Simulation summary

We ran r2SCAN on ordered In0.5Al0.5As0.5P0.5 (#25) and found that its computed width of the largest electronic gap close to EF is 1.490 eV and its computed energy separation between the highest filled and lowest empty states is 1.490 eV.